Formula & Space group & Theory & Result \\
\hline
CuTeSe2 & Cm & r2SCAN+rVV10 & plasma frequency 2.90 eV; rms Fermi velocity 5.45 ×10⁵ m/s; resistivity times mean free path 33.4 ×10⁻¹⁶ Ω m²; lowest plasma frequency 0.92 eV; highest plasma frequency 4.67 eV; resistivity times mean free path along best axis 13.1 ×10⁻¹⁶ Ω m² \\
GdPtP & P-6m2 & r²SCAN & plasma frequency 3.71 eV; rms Fermi velocity 6.15 ×10⁵ m/s; resistivity times mean free path 24.0 ×10⁻¹⁶ Ω m²; lowest plasma frequency 3.38 eV; highest plasma frequency 3.87 eV; resistivity times mean free path along best axis 23.6 ×10⁻¹⁶ Ω m² \\
SrIn₆ & P4/nbm & r²SCAN & plasma frequency 3.68 eV; rms Fermi velocity 6.16 ×10⁵ m/s; resistivity times mean free path 24.5 ×10⁻¹⁶ Ω m²; lowest plasma frequency 2.97 eV; highest plasma frequency 3.99 eV; resistivity times mean free path along best axis 21.4 ×10⁻¹⁶ Ω m² \\
Zn₂In₂Ga & P4/mbm & r²SCAN & plasma frequency 8.84 eV; rms Fermi velocity 12.6 ×10⁵ m/s; resistivity times mean free path 8.20 ×10⁻¹⁶ Ω m²; lowest plasma frequency 8.53 eV; highest plasma frequency 8.99 eV; resistivity times mean free path along best axis 7.87 ×10⁻¹⁶ Ω m² \\
VAuZn & Cmcm & r²SCAN & plasma frequency 4.17 eV; rms Fermi velocity 4.24 ×10⁵ m/s; resistivity times mean free path 14.6 ×10⁻¹⁶ Ω m²; lowest plasma frequency 2.52 eV; highest plasma frequency 4.90 eV; resistivity times mean free path along best axis 11.3 ×10⁻¹⁶ Ω m² \\
Zr₂MoAl₃ & R3̄m & r²SCAN & plasma frequency 3.51 eV; rms Fermi velocity 3.51 ×10⁵ m/s; resistivity times mean free path 15.4 ×10⁻¹⁶ Ω m²; lowest plasma frequency 2.87 eV; highest plasma frequency 4.53 eV; resistivity times mean free path along best axis 10.5 ×10⁻¹⁶ Ω m² \\
Zr2Ag2Al & Cmmm & r²SCAN & plasma frequency 3.95 eV; rms Fermi velocity 4.72 ×10⁵ m/s; resistivity times mean free path 16.0 ×10⁻¹⁶ Ω m²; lowest plasma frequency 2.34 eV; highest plasma frequency 4.74 eV; resistivity times mean free path along best axis 10.9 ×10⁻¹⁶ Ω m² \\
MgHf₃In₄ & Pmna & r²SCAN & plasma frequency 2.44 eV; rms Fermi velocity 3.16 ×10⁵ m/s; resistivity times mean free path 28.2 ×10⁻¹⁶ Ω m²; lowest plasma frequency 2.20 eV; highest plasma frequency 2.82 eV; resistivity times mean free path along best axis 22.2 ×10⁻¹⁶ Ω m² \\
HfTi5Rh6 & Immm & r²SCAN & plasma frequency 3.60 eV; rms Fermi velocity 3.13 ×10⁵ m/s; resistivity times mean free path 14.9 ×10⁻¹⁶ Ω m²; lowest plasma frequency 3.21 eV; highest plasma frequency 3.88 eV; resistivity times mean free path along best axis 10.4 ×10⁻¹⁶ Ω m² \\
Sr₈ZnSn₂ & C2/m & r²SCAN & plasma frequency 1.42 eV; rms Fermi velocity 2.91 ×10⁵ m/s; resistivity times mean free path 79.3 ×10⁻¹⁶ Ω m²; lowest plasma frequency 0.95 eV; highest plasma frequency 1.64 eV; resistivity times mean free path along best axis 57.0 ×10⁻¹⁶ Ω m² \\
CrSiTe₄ & C2/m & r2SCAN+rVV10 & plasma frequency 2.83 eV; rms Fermi velocity 5.53 ×10⁵ m/s; resistivity times mean free path 35.3 ×10⁻¹⁶ Ω m²; lowest plasma frequency 1.30 eV; highest plasma frequency 3.49 eV; resistivity times mean free path along best axis 23.3 ×10⁻¹⁶ Ω m² \\
Mg₈CoGa₂ & C2/m & r²SCAN & plasma frequency 3.79 eV; rms Fermi velocity 5.51 ×10⁵ m/s; resistivity times mean free path 20.7 ×10⁻¹⁶ Ω m²; lowest plasma frequency 3.42 eV; highest plasma frequency 4.12 eV; resistivity times mean free path along best axis 18.3 ×10⁻¹⁶ Ω m² \\
Ca₅Au₂Zn & I4/mcm & r²SCAN & plasma frequency 3.12 eV; rms Fermi velocity 4.01 ×10⁵ m/s; resistivity times mean free path 21.4 ×10⁻¹⁶ Ω m²; lowest plasma frequency 2.92 eV; highest plasma frequency 3.22 eV; resistivity times mean free path along best axis 20.2 ×10⁻¹⁶ Ω m² \\
Rh₃IrZn₂ & P4/mmm & r²SCAN & plasma frequency 5.46 eV; rms Fermi velocity 4.41 ×10⁵ m/s; resistivity times mean free path 8.29 ×10⁻¹⁶ Ω m²; lowest plasma frequency 4.15 eV; highest plasma frequency 6.01 eV; resistivity times mean free path along best axis 6.94 ×10⁻¹⁶ Ω m² \\
Sc4Rh2ZnGa & R-3m & r²SCAN & plasma frequency 4.41 eV; rms Fermi velocity 5.39 ×10⁵ m/s; resistivity times mean free path 14.6 ×10⁻¹⁶ Ω m²; lowest plasma frequency 4.40 eV; highest plasma frequency 4.41 eV; resistivity times mean free path along best axis 14.5 ×10⁻¹⁶ Ω m² \\
La₆Ag₅ & Immm & r²SCAN & plasma frequency 2.86 eV; rms Fermi velocity 2.86 ×10⁵ m/s; resistivity times mean free path 19.1 ×10⁻¹⁶ Ω m²; lowest plasma frequency 2.49 eV; highest plasma frequency 3.12 eV; resistivity times mean free path along best axis 16.2 ×10⁻¹⁶ Ω m² \\
La₂Ga & Pnma & r²SCAN & plasma frequency 2.08 eV; rms Fermi velocity 2.87 ×10⁵ m/s; resistivity times mean free path 34.8 ×10⁻¹⁶ Ω m²; lowest plasma frequency 1.64 eV; highest plasma frequency 2.46 eV; resistivity times mean free path along best axis 26.4 ×10⁻¹⁶ Ω m² \\
Sr₂Pt₄P₃ & I4̄m2 & r²SCAN & plasma frequency 2.97 eV; rms Fermi velocity 3.33 ×10⁵ m/s; resistivity times mean free path 22.2 ×10⁻¹⁶ Ω m²; lowest plasma frequency 1.70 eV; highest plasma frequency 3.43 eV; resistivity times mean free path along best axis 16.7 ×10⁻¹⁶ Ω m² \\
La₂AuGa₃ & Pmm2 & r²SCAN & plasma frequency 3.05 eV; rms Fermi velocity 3.66 ×10⁵ m/s; resistivity times mean free path 21.0 ×10⁻¹⁶ Ω m²; lowest plasma frequency 2.77 eV; highest plasma frequency 3.25 eV; resistivity times mean free path along best axis 16.6 ×10⁻¹⁶ Ω m² \\
Sr₃Ni₄Zn₂ & C2/m & r²SCAN & plasma frequency 3.55 eV; rms Fermi velocity 4.48 ×10⁵ m/s; resistivity times mean free path 18.4 ×10⁻¹⁶ Ω m²; lowest plasma frequency 2.56 eV; highest plasma frequency 4.71 eV; resistivity times mean free path along best axis 11.6 ×10⁻¹⁶ Ω m² \\
Au₈Ga₂Si & C2/m & r²SCAN & plasma frequency 5.31 eV; rms Fermi velocity 8.35 ×10⁵ m/s; resistivity times mean free path 15.7 ×10⁻¹⁶ Ω m²; lowest plasma frequency 5.09 eV; highest plasma frequency 5.55 eV; resistivity times mean free path along best axis 14.5 ×10⁻¹⁶ Ω m² \\
NiPdAu₂ & P4/mmm & r²SCAN & plasma frequency 3.89 eV; rms Fermi velocity 3.66 ×10⁵ m/s; resistivity times mean free path 13.7 ×10⁻¹⁶ Ω m²; lowest plasma frequency 3.18 eV; highest plasma frequency 4.20 eV; resistivity times mean free path along best axis 11.6 ×10⁻¹⁶ Ω m² \\
HoNiSi₂ & Cmcm & r²SCAN & plasma frequency 4.73 eV; rms Fermi velocity 6.44 ×10⁵ m/s; resistivity times mean free path 15.0 ×10⁻¹⁶ Ω m²; lowest plasma frequency 3.84 eV; highest plasma frequency 5.15 eV; resistivity times mean free path along best axis 13.0 ×10⁻¹⁶ Ω m² \\
La2Ni4AgP3 & P-4m2 & r²SCAN & plasma frequency 3.27 eV; rms Fermi velocity 3.68 ×10⁵ m/s; resistivity times mean free path 18.5 ×10⁻¹⁶ Ω m²; lowest plasma frequency 1.83 eV; highest plasma frequency 3.79 eV; resistivity times mean free path along best axis 14.0 ×10⁻¹⁶ Ω m² \\
Sc₃RhZn₃Ge₂ & P6̄2m & r²SCAN & plasma frequency 3.16 eV; rms Fermi velocity 3.65 ×10⁵ m/s; resistivity times mean free path 19.8 ×10⁻¹⁶ Ω m²; lowest plasma frequency 3.07 eV; highest plasma frequency 3.33 eV; resistivity times mean free path along best axis 18.4 ×10⁻¹⁶ Ω m² \\
VCrMnSi & F4̄3m & r²SCAN & plasma frequency 3.03 eV; rms Fermi velocity 2.82 ×10⁵ m/s; resistivity times mean free path 15.8 ×10⁻¹⁶ Ω m²; spin polarisation of current -100 % \\
K3Ce2PaS6 & C2/m & r2SCAN+rVV10 & plasma frequency 0.81 eV; rms Fermi velocity 1.14 ×10⁵ m/s; resistivity times mean free path 103 ×10⁻¹⁶ Ω m²; lowest plasma frequency 0.69 eV; highest plasma frequency 0.90 eV; resistivity times mean free path along best axis 82.1 ×10⁻¹⁶ Ω m² \\
Hf3Pd12Bi & P4/mmm & r²SCAN & plasma frequency 2.33 eV; rms Fermi velocity 2.90 ×10⁵ m/s; resistivity times mean free path 30.9 ×10⁻¹⁶ Ω m²; lowest plasma frequency 1.04 eV; highest plasma frequency 2.75 eV; resistivity times mean free path along best axis 22.2 ×10⁻¹⁶ Ω m² \\
Co₄Rh₅ & I4/mmm & r²SCAN & plasma frequency 5.69 eV; rms Fermi velocity 4.43 ×10⁵ m/s; resistivity times mean free path 7.74 ×10⁻¹⁶ Ω m²; lowest plasma frequency 5.42 eV; highest plasma frequency 6.19 eV; resistivity times mean free path along best axis 6.33 ×10⁻¹⁶ Ω m² \\
V₂Pd₂Pt & Cmmm & r²SCAN & plasma frequency 3.78 eV; rms Fermi velocity 3.27 ×10⁵ m/s; resistivity times mean free path 12.4 ×10⁻¹⁶ Ω m²; lowest plasma frequency 2.62 eV; highest plasma frequency 4.32 eV; resistivity times mean free path along best axis 10.0 ×10⁻¹⁶ Ω m² \\
Mn₆Ge₂CN & P4̄m2 & r²SCAN & plasma frequency 3.43 eV; rms Fermi velocity 4.04 ×10⁵ m/s; resistivity times mean free path 18.2 ×10⁻¹⁶ Ω m²; lowest plasma frequency 3.30 eV; highest plasma frequency 3.68 eV; resistivity times mean free path along best axis 17.6 ×10⁻¹⁶ Ω m² \\
ScMgCo & Cmcm & r²SCAN & plasma frequency 4.04 eV; rms Fermi velocity 4.59 ×10⁵ m/s; resistivity times mean free path 15.6 ×10⁻¹⁶ Ω m²; lowest plasma frequency 3.57 eV; highest plasma frequency 4.46 eV; resistivity times mean free path along best axis 13.7 ×10⁻¹⁶ Ω m² \\